Calculated properties

ZrCuAl [#157], neutral Zr-site vacancy, 27-atom cell
functional: DFT (r2SCAN)
mean outward relaxation of the nearest neighbours around the defect: -0.008 Å
greatest distance moved by any host atom: 0.109 Å

Zr2PtPdCu2In2 [#115], neutral In-on-Pd antisite defect, 32-atom cell
functional: DFT (r2SCAN)
mean outward relaxation of the nearest neighbours around the defect: 0.104 Å
greatest distance moved by any host atom: 0.106 Å

Sr2CuO2ClI [#107], neutral Cu-on-Sr antisite defect (site 2 of 2), 35-atom cell
functional: DFT (r2SCAN)
mean outward relaxation of the nearest neighbours around the defect: -0.083 Å
greatest distance moved by any host atom: 0.594 Å

La3Pd8Cu [#8], neutral Pd-site vacancy (site 1 of 4), 36-atom cell
functional: DFT (r2SCAN)
mean outward relaxation of the nearest neighbours around the defect: 0.032 Å
greatest distance moved by any host atom: 0.631 Å

TiTaCo2Al4 [#25], neutral Ti-site vacancy, 32-atom cell
functional: DFT (r2SCAN)
mean outward relaxation of the nearest neighbours around the defect: 0.014 Å
greatest distance moved by any host atom: 0.197 Å

Rb2SrCdAs2 [#115], neutral Cd-on-Sr antisite defect, 24-atom cell
functional: DFT (r2SCAN)
mean outward relaxation of the nearest neighbours around the defect: -0.186 Å
greatest distance moved by any host atom: 0.188 Å

SbSeCl [#11], neutral Se-on-Sb antisite defect, 24-atom cell
functional: rVV10
mean outward relaxation of the nearest neighbours around the defect: 0.026 Å
greatest distance moved by any host atom: 0.362 Å

MnNi3 [#139], neutral Ni-on-Mn antisite defect, 32-atom cell
functional: DFT (r2SCAN)
remark: not the ground state
mean outward relaxation of the nearest neighbours around the defect: -0.037 Å
greatest distance moved by any host atom: 0.040 Å

InB4Sb5 [#8], neutral Sb-site vacancy (next to 3 B), 30-atom cell
functional: DFT (PBEsol)
mean outward relaxation of the nearest neighbours around the defect: 0.017 Å
greatest distance moved by any host atom: 2.743 Å

GaSb [#136], neutral Ga-on-Sb antisite defect, 32-atom cell
functional: DFT (r2SCAN)
mean outward relaxation of the nearest neighbours around the defect: -0.166 Å
greatest distance moved by any host atom: 0.186 Å

Ti5Ga2C3 [#166], neutral Ti-site vacancy (site 1 of 3), 40-atom cell
functional: DFT (r2SCAN)
mean outward relaxation of the nearest neighbours around the defect: 0.092 Å
greatest distance moved by any host atom: 0.093 Å

Mg3La4Zn [#123], neutral La-site vacancy (14-fold site), 32-atom cell
functional: DFT (r2SCAN)
mean outward relaxation of the nearest neighbours around the defect: -0.058 Å
greatest distance moved by any host atom: 0.874 Å

SrYGa [#129], neutral Y-on-Ga antisite defect, 24-atom cell
functional: DFT (r2SCAN)
mean outward relaxation of the nearest neighbours around the defect: 0.120 Å
greatest distance moved by any host atom: 0.370 Å

Zr3Nb2Ge3 [#193], neutral Ge-site vacancy, 32-atom cell
functional: DFT (r2SCAN)
mean outward relaxation of the nearest neighbours around the defect: -0.045 Å
greatest distance moved by any host atom: 0.443 Å

Ti2Nb3Ta2C7 [#8], neutral Ta-on-Ti antisite defect (site 2 of 2), 42-atom cell
functional: DFT (r2SCAN)
mean outward relaxation of the nearest neighbours around the defect: 0.011 Å
greatest distance moved by any host atom: 0.024 Å

CaCu2Zn3 [#191], neutral Zn-site vacancy, 36-atom cell
functional: DFT (r2SCAN)
mean outward relaxation of the nearest neighbours around the defect: 0.010 Å
greatest distance moved by any host atom: 0.066 Å

Zr2Ti6Si7Ge [#8], neutral Zr-on-Ti antisite defect (site 3 of 5), 32-atom cell
functional: DFT (r2SCAN)
mean outward relaxation of the nearest neighbours around the defect: 0.052 Å
greatest distance moved by any host atom: 0.078 Å

CaIn6Sn [P4/mmm], neutral Ca vacancy, 32-atom cell
functional: DFT (r2SCAN)
mean outward relaxation of the nearest neighbours around the defect: -0.144 Å
greatest distance moved by any host atom: 0.236 Å

BaLaNiBiO6 [#8], neutral Ba-site vacancy, 40-atom cell
functional: DFT (r2SCAN)
mean outward relaxation of the nearest neighbours around the defect: 0.096 Å
greatest distance moved by any host atom: 0.212 Å

Ca2Pt4Al3Si [#115], neutral Ca-on-Pt antisite defect (site 1 of 3), 30-atom cell
functional: DFT (r2SCAN)
mean outward relaxation of the nearest neighbours around the defect: 0.278 Å
greatest distance moved by any host atom: 0.284 Å

VCuZn6 [P4/mmm], neutral V-on-Zn antisite (next to 2 Cu, 2 V and 8 Zn), 32-atom cell
functional: DFT (r2SCAN)
mean outward relaxation of the nearest neighbours around the defect: -0.020 Å
greatest distance moved by any host atom: 0.082 Å

Ti4N [Pm-3m], neutral Ti vacancy (12-fold site), 35-atom cell
functional: DFT (r2SCAN)
mean outward relaxation of the nearest neighbours around the defect: 0.043 Å
greatest distance moved by any host atom: 0.048 Å

GeSi7 [Pmma], neutral Ge-on-Si antisite (site 2 of 5), 32-atom cell
functional: DFT (r2SCAN)
mean outward relaxation of the nearest neighbours around the defect: 0.034 Å
greatest distance moved by any host atom: 0.036 Å

La2Ir2Ni [#12], neutral Ir-site vacancy, 30-atom cell
functional: DFT (r2SCAN)
mean outward relaxation of the nearest neighbours around the defect: -0.004 Å
greatest distance moved by any host atom: 0.103 Å

Mg4LaCu [P-62m], neutral Mg-on-La antisite, 54-atom cell
functional: DFT (r2SCAN)
mean outward relaxation of the nearest neighbours around the defect: -0.053 Å
greatest distance moved by any host atom: 0.126 Å

VZn2Ga [P4/mmm], neutral Ga vacancy, 32-atom cell
functional: DFT (r2SCAN)
mean outward relaxation of the nearest neighbours around the defect: -0.045 Å
greatest distance moved by any host atom: 0.104 Å

CoNiZnGe [#216], neutral Ge-on-Ni antisite defect, 32-atom cell
functional: DFT (r2SCAN)
mean outward relaxation of the nearest neighbours around the defect: 0.107 Å
greatest distance moved by any host atom: 0.138 Å

LiBaSb [P63/mmc], neutral Ba vacancy, 24-atom cell
functional: DFT (PBEsol)
mean outward relaxation of the nearest neighbours around the defect: -0.318 Å
greatest distance moved by any host atom: 2.363 Å

Sc3Rh2PdGa3 [#157], neutral Rh-on-Ga antisite defect, 27-atom cell
functional: DFT (r2SCAN)
mean outward relaxation of the nearest neighbours around the defect: 0.003 Å
greatest distance moved by any host atom: 0.479 Å

Sc2GaAl2N5 [#44], neutral Al-site vacancy (site 2 of 2), 50-atom cell
functional: DFT (r2SCAN)
mean outward relaxation of the nearest neighbours around the defect: 0.391 Å
greatest distance moved by any host atom: 0.426 Å

Ti4AuC2Sb [#187], neutral Au-site vacancy, 32-atom cell
functional: DFT (r2SCAN)
mean outward relaxation of the nearest neighbours around the defect: 0.004 Å
greatest distance moved by any host atom: 0.047 Å

Ga7AlN5P3 [#6], neutral N-site vacancy (site 2 of 5), 32-atom cell
functional: DFT (r2SCAN)
mean outward relaxation of the nearest neighbours around the defect: -0.039 Å
greatest distance moved by any host atom: 0.693 Å